Simulation summary

CsNdS₂(112̄0) slab [R3̄m, No. 166], 6.3-Å-thick slab | PBEsol | magnetic moment 0.8 μB per atom
Zr₃Ir₂PdAl₃(101̄0) slab [P6̄2m, No. 189], 12.3-Å-thick slab | r2SCAN | average nearest-neighbour interatomic distance 2.632 Å | slab thickness d between the centres of the outermost atoms 10.82 Å | shortest interatomic distance d_min 2.554 Å
Hf3TiS8 [R-3m] | LDA | CBM effective mass 0.58 m_e
KLi₂As(010) slab [Pmmn, No. 59], 9.9-Å-thick slab | HSE06 | surface formation energy 0.4 J/m²